Simulation summary

At the DFT (r2SCAN) level, Cl impurity at the Σ9 (221)[1-10] symmetric tilt grain boundary in face-centered cubic Cu (replacing copper 3.4 Å from the grain-boundary plane, one solute atom for every 0.77 nm²) (remark: this method missed its lab check) shows an E_seg vs. substitutional solute in bulk Cu (E_seg < 0: segregation favored) of -0.08 eV.